gaseous Ru(acac)⁺, triplet, cation of: (acetylacetonato)ruthenium / ωB97X-D3(BJ) / zero-point energy EZP: 3.088 eV
gaseous FeI(CO)4⁺, singlet, cation of: tetracarbonyliodoiron / ωB97X-D3(BJ) / zero-point energy EZP: 0.960 eV
gaseous SnS2⁺, doublet, cation of: tin disulfide / ωB97X-D3(BJ) / zero-point energy EZP: 0.069 eV
gaseous SiH2(OMe)2, name: dimethoxysilane / ωB97X-D3(BJ) / zero-point energy EZP: 2.808 eV
gaseous SnMeCl3, name: trichloro(methyl)tin / ωB97X-D3(BJ) / zero-point energy EZP: 1.097 eV / lowest vibrational frequency in the harmonic approximation: 67 cm⁻¹ / harmonic wavenumber of the highest-frequency mode: 3196 cm⁻¹
gaseous Cr(acac)3⁻, quintet, anion of: tris(acetylacetonato)chromium / ωB97X-D3(BJ) (remark: a ground state's spin is unsure) / zero-point energy EZP: 9.182 eV
gaseous TiCl3I⁺, doublet, cation of: trichloroiodotitanium / ωB97X-D3(BJ) / zero-point energy EZP: 0.141 eV / lowest vibrational frequency in the harmonic approximation: 50 cm⁻¹ / harmonic wavenumber of the highest-frequency mode: 579 cm⁻¹
gaseous BMe2(NMe3)⁺, singlet, cation of: dimethyl(trimethylamine)boron / ωB97X-D3(BJ) / zero-point energy EZP: 5.541 eV
gaseous Hf(NH3), name: amminehafnium / ωB97X-D3(BJ) / zero-point energy EZP: 1.003 eV / lowest vibrational frequency in the harmonic approximation: 226 cm⁻¹ / harmonic wavenumber of the highest-frequency mode: 3560 cm⁻¹
gaseous SnOBr2, name: dibromooxotin / ωB97X-D3(BJ) / zero-point energy EZP: 0.110 eV
gaseous GeH3Ph⁺, doublet, cation of: phenylgermane / ωB97X-D3(BJ) / zero-point energy EZP: 3.064 eV
gaseous MoCl(OEt)⁺, quartet, cation of: chloro(ethoxo)molybdenum / ωB97X-D3(BJ) / zero-point energy EZP: 1.961 eV
gaseous GeH2I2, name: diiodogermane / ωB97X-D3(BJ) / zero-point energy EZP: 0.481 eV / lowest vibrational frequency in the harmonic approximation: 74 cm⁻¹ / harmonic wavenumber of the highest-frequency mode: 2223 cm⁻¹
gaseous Sr(O2CH)⁺, singlet, cation of: (formato)strontium / ωB97X-D3(BJ) / zero-point energy EZP: 0.635 eV / lowest vibrational frequency in the harmonic approximation: 224 cm⁻¹ / harmonic wavenumber of the highest-frequency mode: 3110 cm⁻¹
gaseous B(NMe3), name: (trimethylamine)boron / ωB97X-D3(BJ) / zero-point energy EZP: 3.373 eV
gaseous Ir(C4H6)⁺, singlet, cation of: (butadiene)iridium / ωB97X-D3(BJ) / zero-point energy EZP: 2.445 eV
gaseous GeCl(OMe)⁺, doublet, cation of: chloro(methoxo)germanium / ωB97X-D3(BJ) / zero-point energy EZP: 1.171 eV / lowest vibrational frequency in the harmonic approximation: 55 cm⁻¹ / harmonic wavenumber of the highest-frequency mode: 3204 cm⁻¹
gaseous RuF3(NH2)⁺, doublet, cation of: amidotrifluororuthenium / ωB97X-D3(BJ) / zero-point energy EZP: 0.932 eV / lowest vibrational frequency in the harmonic approximation: 159 cm⁻¹ / harmonic wavenumber of the highest-frequency mode: 3562 cm⁻¹
gaseous GaF, name: gallium monofluoride / ωB97X-D3(BJ) / zero-point energy EZP: 0.038 eV / harmonic frequency ωe: 620 cm⁻¹
gaseous GaBr3(py)⁻, doublet, anion of: tribromo(pyridine)gallium / ωB97X-D3(BJ) / zero-point energy EZP: 2.469 eV
gaseous NiPr⁺, doublet, rearranged, cation of: isopropylnitrene / ωB97X-D3(BJ) / zero-point energy EZP: 2.582 eV
gaseous Hf(NMe2)2(OEt)⁺, singlet, cation of: bis(dimethylamido)(ethoxo)hafnium / ωB97X-D3(BJ) / zero-point energy EZP: 6.421 eV
gaseous TeOF⁻, singlet, anion of: fluorooxotellurium / ωB97X-D3(BJ) / zero-point energy EZP: 0.093 eV
gaseous MoO2(OH)2⁺, doublet, cation of: dihydroxodioxomolybdenum / ωB97X-D3(BJ) / zero-point energy EZP: 0.874 eV / lowest vibrational frequency in the harmonic approximation: 217 cm⁻¹ / harmonic wavenumber of the highest-frequency mode: 3800 cm⁻¹
gaseous P(O)H⁺, doublet, cation of: hydridooxophosphorus / ωB97X-D3(BJ) / zero-point energy EZP: 0.237 eV
gaseous LaMeCl2, name: dichloro(methyl)lanthanum / ωB97X-D3(BJ) / zero-point energy EZP: 0.946 eV / lowest vibrational frequency in the harmonic approximation: 44 cm⁻¹ / harmonic wavenumber of the highest-frequency mode: 3101 cm⁻¹
gaseous Si(CH2tBu)F3⁻, doublet, anion of: trifluoro(neopentyl)silane / ωB97X-D3(BJ) (remark: the ion is at best metastable) / zero-point energy EZP: 4.290 eV
gaseous CoF2(NH2)⁻, quartet, anion of: amidodifluorocobalt / ωB97X-D3(BJ) (remark: a structure keeps a stray imaginary mode) / zero-point energy EZP: 0.715 eV / harmonic wavenumber of the highest-frequency mode: 3651 cm⁻¹
gaseous Sc(vinyl)Cl2⁺, doublet, rearranged, cation of: dichloro(vinyl)scandium / ωB97X-D3(BJ) / zero-point energy EZP: 1.131 eV / lowest vibrational frequency in the harmonic approximation: 54 cm⁻¹ / harmonic wavenumber of the highest-frequency mode: 3190 cm⁻¹
gaseous AlCl3(NCMe), name: (acetonitrile)trichloroaluminium / ωB97X-D3(BJ) / zero-point energy EZP: 1.434 eV
gaseous Ir(EtCp)(C2H4)2⁻, doublet, anion of: (ethylcyclopentadienyl)bis(ethylene)iridium / ωB97X-D3(BJ) (remark: the ion is at best metastable) / zero-point energy EZP: 6.689 eV
gaseous FeCpCl(CO)2⁺, doublet, cation of: dicarbonylchloro(cyclopentadienyl)iron / ωB97X-D3(BJ) / zero-point energy EZP: 2.857 eV